With r2SCAN meta-GGA, we obtain for the 24 Ga atoms in amorphous InGaZnO4 of low density (5.24 g/cm³) (defect-free, quenched sample 4) (remark: such values missed their lab check; a learned potential made the glass) an average absolute nuclear quadrupole coupling constant C_Q of ⁷¹Ga across all sites of 15.8 MHz and a mean absolute ⁷¹Ga quadrupolar coupling constant C_Q over the 22 sites coordinated by 4 O atoms of 15.9 MHz.

Calculations on the etch step (*CH2)2(*O)SiF + H(g) → (*CH2)(*O)SiF• + *CH3 (H• breaking the Si-C back bond, from the C side; CH2 in place of two of the site's O neighbours) on OH-terminated α-cristobalite SiO2(101) (4.9 single silanols/nm²) (1.63 nm² surface cell) with ωB97M-V//r2SCAN+rVV10 (remark: not checked against measurements) yield a binding energy of the reactant on the surface before reaction (negative if bound) of 0.04 eV.

Calculations on the gas-phase EI fragmentation CHF2CHF2 + e⁻ → [CHF2]⁺ + CHF2 + 2e⁻ (parent molecule: 1,1,2,2-tetrafluoroethane) with ωB97M-V//ωB97X-D3(BJ) yield a 0 K thermochemical threshold energy of 12.62 eV.

Calculations on a Zn atom (bonded to 4 O; 3.42 Å from the defect) at an O vacancy holding one H (charge +1; as H on metal; the missing O was bonded to 1 In, 1 Ga and 2 Zn; nearest metals Ga at 1.9 Å, Zn at 2.0 Å, In at 2.5 Å, Zn at 2.6 Å and Zn at 3.3 Å) in amorphous In-Ga-Zn oxide (In:Ga:Zn = 1:1:4) with r2SCAN meta-GGA (remark: such values missed their lab check; a learned potential made the glass) yield a ⁶⁷Zn quadrupolar coupling constant C_Q of -19.8 MHz and an EFG asymmetry parameter η of 0.64.

Calculations on the loss of one Cl atom from adsorbed SiCl(CH3)3 to the Ir(111) surface, leaving Si(CH3)3* and Cl* with RPBE//rev-vdW-DF2 yield an E_a,app (from the gas-phase reactant) of 1.46 eV.

With r2SCAN-D4//ωB97X-D3(BJ), we obtain for cleavage of the CrO–F bond in gas-phase CrOF (remark: not checked against measurements) a dissociation energy at 0 K of 5.67 eV.

With r2SCAN+rVV10, we obtain for the band of the antisymmetric C-H stretch of CH3 bonded to C (6 modes per cell) at the reacting site after the step Si-H* + Hf(NEtMe)4 → Si-Hf(NEtMe)3* + HNEtMe on H–Si(100)(2×1) with one Si–H bond per dimer atom (cell area 1.2 nm²) (remark: the product may have lower forms) a harmonic frequency ω of the band's lowest-frequency mode of 3081 cm^-1 and a harmonic frequency ω of the band's highest-frequency mode of 3094 cm^-1.

With DFT (PBEsol), we obtain for a 5-atom Al cluster on Ru(0001), with a full layer of H in fcc hollows (prior to any reaction with the substrate) (remark: the same calculation in r2SCAN+rVV10 missed its lab check; a larger cell may hold a lower, longer shape; rests on an intact structure that is metastable against reacting with the surface) an energy of the heaped or upright form less the flat-lying form of 0.58 eV.

Calculations on B19 MoRh (Pmma) ((110) top surface, current along [001], single crystal with fully diffuse surfaces) with PBEsol + a Boltzmann size-effect model (remark: not checked against measurements; its bulk resistivity comes from a calculation that missed its lab check; the lattice has imaginary phonons at 295 K in one or more functionals) yield a resistivity of a 5 nm wide square wire at 295 K of 25.5 μΩ cm, a resistivity of a 10 nm wide square wire at 295 K of 18.0 μΩ cm and a resistivity of a 20 nm wide square wire at 295 K of 14.4 μΩ cm.

Calculations on a free-standing (011) film of 4 cation layers cut from polar orthorhombic (Pca21) ZrO2 (polar axis c, 1×2 cell, with 1 × (O²⁻ added on the positive face and O²⁻ taken off on the negative face) per 76 Å² cell, faces named by its polarization as cut) with r2SCAN+rVV10 (remark: not checked against measurements; the film left that phase as it relaxed, and what it became depends on the search) yield a mean Bader charge of the cations in cation layer 1 from the face the polarization points toward of 2.61 e, a mean Bader charge of the cations in cation layer 2 from the face the polarization points toward of 2.63 e, a mean Bader charge of the cations in cation layer 3 from the face the polarization points toward of 2.65 e and a mean Bader charge of the cations in cation layer 4 from the face the polarization points toward of 2.60 e.

With a collision-limit estimate on ωB97M(2)//PBE0-D3(BJ), we obtain for the gas-phase reaction TaH → Ta + H (remark: not checked against measurements; spin-orbit coupling is treated only roughly; a ground state's spin is unsure) an upper limit of log10 k∞ (k∞ in s⁻¹) at 200 °C of -9.5, an upper limit of log10 k∞ (k∞ in s⁻¹) at 300 °C of -5.2 and an upper limit of log10 k∞ (k∞ in s⁻¹) at 400 °C of -2.2.

With transition-state theory on RPBE//r2SCAN+rVV10, we obtain for the etch step (*N)2(*NH)Si(OH) + H2O(g) → (*N)2Si(OH)2···*NH2 (H2O adding across the Si-N back bond (to *NH), with a neighbouring group of the surface as the proton's relay) on β-Si3N4(0001) (NH2: 6.0 nm⁻², NH: 6.0 nm⁻²) (1.50 nm² surface cell) (remark: r2SCAN+rVV10 missed its lab check on barriers) a common logarithm of the rate in s⁻¹ per empty site for crossing the barrier from the gas at 1 Torr and 25 °C of -36.7, a common logarithm of the rate in s⁻¹ per empty site for crossing the barrier from the gas at 1 Torr and 250 °C of -20.5, a common logarithm of the rate in s⁻¹ per empty site for crossing the barrier from the gas at 1 Torr and 600 °C of -11.8, a log10 k (k in s⁻¹, reaction from the adsorbed state, 25 °C) of -30.0 and a log10 k (k in s⁻¹, reaction from the adsorbed state, 250 °C) of -12.5.

With transition-state theory on optB88-vdW//r2SCAN+rVV10, we obtain for the reaction [C4H9S]* + Ru(EtCp)2 → EtCp* + [C4H9S]Ru(EtCp) (Ru(EtCp)2 = bis(ethylcyclopentadienyl)ruthenium) at a full inhibitor layer of butanethiol (bound by BuSH → C4H9S* + ½ H2; 5.6 per nm²), less one molecule per cell, on bare (100) face of TiN (1.78 nm² supercell, gas pressure 10 Pa) (remark: not checked against measurements; from a constrained structure, not a true saddle; the reference layer relaxed to a lower form; with estimated vibrations) a log10 of the surface reaction rate constant relative to the adsorbed state, k in s⁻¹, T = 250 °C of -31.8.

With ωB97M-V/SMD//B3LYP-D4, we obtain for neutral Ge–Si bond hydrolysis in GeH3–SiH3 (SiGe cluster model) in water (extra explicit H2O: 3, medium: pure water, mechanism: direct with no adduct, not the lowest path found) (remark: this method missed its lab check; ωB97M-V's barriers for Ge and SiGe are far above those from measured etch rates) a Gibbs energy of activation at 25 °C taken as the largest increase from the reactants or any preceding minimum of 196.6 kJ mol⁻¹.

Calculations on the aqueous-phase reaction in which H2O2 oxidizes the Ge-H bond of a Ge(SiH3)2F-H cluster used to model SiGe (with 3 extra water molecules treated explicitly, 1 mol L⁻¹ etchant, oxidation via a multistep mechanism) with ωB97M-V/SMD//B3LYP-D4 (remark: this method missed its lab check) yield a G(reactant complex) − G(separated reactants) at 25 °C of 21.2 kJ mol⁻¹, a Gibbs free energy of the first transition state (Ge-O bond formation and 2 H transfers) relative to the separated reactants at 25 °C of 68.9 kJ mol⁻¹, a G(adduct intermediate) − G(separated reactants) at 25 °C of 65.3 kJ mol⁻¹ and a product-complex free energy at 25 °C, referenced to the free reactants of -355.6 kJ mol⁻¹.

Calculations on an O atom (neighbours In at 2.12 Å (which has 6 O), In at 2.13 Å (6 O), In at 2.15 Å (6 O), In at 2.57 Å (5 O)) in amorphous In-Zn oxide (In:Zn = 1:1) (defect-free, quenched sample 2, 1 eV broadening, energy scale calibrated to ZnO's measured peak) with LAK with a full core hole on r2SCAN geometries (remark: such values missed their lab check; a learned potential made the glass) yield an O K-edge XANES onset energy at σ = 0.25 Mb of 531.42 eV, an intensity-weighted mean energy of the O K-edge absorption (528–548 eV) of 538.16 eV, a location of the 1st of 2 maxima in the O K-edge absorption cross-section of 533.4 eV and an absorption peak position E_peak at the O K edge (peak 2 of 2) of 538.3 eV.